| compound | symmetry | theory | result | measured |
|---|---|---|---|---|
| K$_{8}$Sr$_{4}$Hg$_{4}$BiSb$_{3}$As$_{4}$ | Pm, No. 6 | HSE06 with spin-orbit coupling | spin splitting at the conduction edge in HSE06 47 meV; linear coefficient of the conduction edge's spin splitting in HSE06 1.99 eV Å; share of Rashba's pattern in the conduction edge's spins in HSE06 76 %; share of the conduction edge's spins on one axis in HSE06 93 %; overall share of the conduction edge's spins on one axis in HSE06 92 %; valley splitting of the valence edge in HSE06 0.000 meV | - |
| Cs$_{2}$BaCdBiAs | Pmc2$_{1}$, No. 26 | HSE06 with spin-orbit coupling | spin splitting at the conduction edge in HSE06 63 meV; linear coefficient of the conduction edge's spin splitting in HSE06 2.14 eV Å; share of Rashba's pattern in the conduction edge's spins in HSE06 70 %; share of the conduction edge's spins on one axis in HSE06 96 %; overall share of the conduction edge's spins on one axis in HSE06 95 %; valley splitting of the valence edge in HSE06 0.000 meV | - |
| Na$_{6}$Pd$_{3}$TeS$_{5}$ | Cm, No. 8 | HSE06 with spin-orbit coupling | spin splitting at the conduction edge in HSE06 5 meV; valley splitting of the valence edge in HSE06 0.000 meV; excess of the least direct gap over the band gap with spin-orbit coupling in HSE06 1.04 eV | - |
| H2O | Cmc21 | HSE06 with spin-orbit coupling | spin splitting at the conduction edge in HSE06 0.000 meV; band gap with spin-orbit coupling in HSE06 7.30 eV; spin splitting at the valence edge in HSE06 1 meV; linear coefficient of the conduction edge's spin splitting in HSE06 0.00 eV Å; excess of the least direct gap over the band gap with spin-orbit coupling in HSE06 0.21 eV; valley splitting of the valence edge in HSE06 1 meV | H2O (ice, P63/mmc): optical gap 7.4 eV (ultraviolet absorption edge) |